According to PET-OMat-S (machine-learned potential), Ag2CuInS4 [I-42m, no. 121] has a formation energy per atom of -0.2 eV per atom. According to DFT-r2SCAN, Mg6AgGa2 [P-62m, no. 189] (lattice fixed to that of Mg6CuGa2) has a mean nearest-neighbour (NN) spacing of 2.810 Å and an avg. NN distance at the Ag site (11 neighbors) of 2.889 Å.